Within r²SCAN+rVV10, the band of the Ge-H stretch of GeH bonded to Ge and two Si (one mode per cell) at the reacting site before the step Cl* + H* → HCl(g) (at the two atoms of one dimer (Ge-Cl and Ge-H)) on 2×1 Si(001) surface (clean except at the reaction site) (2.4 nm² cell) is found to have a harmonic frequency of 2097 1/cm, an anharmonic frequency (Morse estimate) of 2017 1/cm and a harmonic wavenumber after deuteration (H → D) of 1493 1/cm.

Within r2SCAN, an O atom (bonded to 3 Ga; 3.52 Å from the defect) at interstitial H (charge -1; as H on metal; nearest metals In at 2.0 Å, Ga at 2.1 Å, In at 2.2 Å, Ga at 2.6 Å and Ga at 3.0 Å) in a-InGaZnO (In:Ga:Zn = 2:2:1) (remark: not checked against measurements; a learned potential made the glass; usually not the lowest form at this charge; without the cell's charged background, about 0.2 eV higher per unit of positive charge; with the core hole its sign may differ) is found to have an initial-state contribution to the O 1s binding energy shift from the average over O atoms in the defect-free film of -0.34 eV and an initial-state O 1s core-level binding energy shift relative to the same atom in the defect-free structure of -0.07 eV.

6R-CaSi2 in R-3m, rhombohedral (r2SCAN structure) was studied in LAK + Boltzmann transport with a constant relaxation time (remark: the same calculation in r2SCAN missed its lab check on Hall coefficients for a constant mean free path; so anisotropic that a polycrystal's value can lie far from the mean), where its normal Hall coefficient at 295 K (low field along a, negative for n-type conduction) equals 16.3 ×10⁻¹⁰ m³/C, its low-field ordinary Hall coefficient RH at 295 K for B ∥ c equals -10.9 ×10⁻¹⁰ m³/C and its ordinary ⟨RH⟩ (295 K, B → 0, orientation average) equals 7.25 ×10⁻¹⁰ m³/C.

Within r²SCAN+rVV10//rev-vdW-DF2, surface decomposition of CH2C(CH2)NH* to CH2C(CH2)N* + H* on the Al termination of θ-CuAl2(001) (remark: not checked against measurements; the surface itself rearranges) is found to have a reaction energy relative to isolated adsorbed species, without coadsorbate interactions of 0.17 eV.

the gas-phase dissociative ionization e⁻ + Ga(vinyl)2 → Ga(vinyl) + C2H3⁺ + 2 e⁻ was studied in PBE0-D3(BJ)//ωB97X-D3(BJ) (remark: not checked against measurements), where its thermochemical threshold at 0 K equals 10.48 eV.

The etch step *TiF + HF(g) → *TiF-F + H (on 1 O) (HF splitting its H-F bond; once the site has reacted with 1 HF) on clean anatase TiO2 (101) slab (1.16 nm² cell) was studied in rev-vdW-DF2//r²SCAN+rVV10 (remark: not checked against measurements), where its pre-reaction adsorption energy, negative for a bound state equals -0.68 eV and its energy of reaction, separated reactants to product equals 0.17 eV.

Within B2GP-PLYP-D3(BJ)//ωB97X-D3(BJ), gaseous AlMe(NH3) (name: ammine(methyl)aluminium) (remark: not checked against measurements) is found to have a first vertical ionization energy of 6.47 eV and an AIE of 6.17 eV.

Within rev-vdW-DF2, Mg_5 cluster on 1L-WSe2 (lowest form found, unreacted with the surface) (remark: the same calculation in r2SCAN+rVV10 missed its lab check) is found to have a per-atom dissociation energy of the supported cluster into isolated adatoms of 0.30 eV, an E_detach (one atom to an isolated adatom) of 0.50 eV, a formation energy per atom with respect to bulk metal of 0.81 eV, an average binding energy per atom of the supported cluster, free-atom reference (positive = bound) of 0.56 eV and an E_frag (3 + 2 atoms, fragments adsorbed) of 0.58 eV.